| Crystal | System | Functional | Remark | Electron work function [eV] |
|---|---|---|---|---|
| TaWTe4 | free-standing 2D crystal | RPBE | - | 4.77 |
| TiTe2 | sheet | PBE | - | 4.86 |
| FeNbS4 | free-standing 2D crystal | LDA | not the ground state | 5.80 |
| MoVSe4 | sheet | LDA | - | 5.66 |
| WSeTe | sheet, +6% uniaxial strain along a shortest lattice vector | PW91 | - | 4.91 |
| InAsSTe2 | free-standing 2D crystal | PBEsol | doubtful | 4.98 |
| TiSSe | free-standing 2D crystal | LDA | - | 5.64 |
| molybdenum ditelluride (MoTe2) | free-standing 2D crystal | HSE06 | doubtful: this k-mesh is coarse for a metal | 4.56 |